Computed values

compound & symmetry & case & method & distance from the Cd atom to its nearest neighbour, N (charge 0) [Å] & displacement of the Cd atom from the lattice site (charge 0) [Å] & distance from the Cd atom to its nearest neighbour, N (charge -1) [Å] & displacement of the Cd atom from the lattice site (charge -1) [Å] \\
\hline
InAl7N8 & Cm & Cd on Al's site, an ordered alloy, on the 2a site with 4 N neighbours at a mean 1.91 Å & HSE06 & 2.16 & 0.06 & 2.18 & 0.04 \\